compound; space group; system; functional; result
intermetallic W2Rh2CuAl3; P4mm; -; vdW-DF-cx; density of states N(E) averaged over approximately EF ± 0.2 eV 0.523 states/eV per atom
TaNb3PN3; Cm; -; GGA-PBEsol; frequency of the lowest Γ-point optical mode (negative values denote imaginary frequencies) 163.7 1/cm
intermetallic V2In; I4/mmm; -; r2SCAN+rVV10; "density of states N(E) averaged over approximately EF ± 0.2 eV 0.634 states/eV per atom; Fermi-surface average of vF 3.799 10⁵ m/s; polarization-averaged intraband plasma energy 4.190 eV; Drude ħω_p (ab-plane component) 4.913 eV; Drude plasma frequency for light polarized along c 2.096 eV; product of resistivity and electron mean free path, averaged over directions 12.17 10⁻¹⁶ Ω m²"
rubidium gold copper selenide Rb2AuCuSe2; C2/m; +1% [001] uniaxial strain; HISS; theoretical lowest direct bandgap 2.709 eV
intermetallic Co2LiSn; Fm-3m; -; rMS-RPBEl; "density of states N(E) averaged over approximately EF ± 0.2 eV 0.452 states/eV per atom; Fermi-surface average of vF 4.970 10⁵ m/s"
intermetallic BaCaZnBi2; Cmc21; (001) in-plane biaxial strain of +0.5%; GGA-PBEsol; theoretical energy band gap 0.00 eV
AuAs; Cmcm; on the lattice of AuSb; GGA-PBEsol; "density of states N(E) averaged over approximately EF ± 0.2 eV 0.451 states/eV per atom; Fermi-surface average of vF 5.771 10⁵ m/s"
Mg2Zn2Se3Te; C2; -; r²SCAN; compression modulus 53 GPa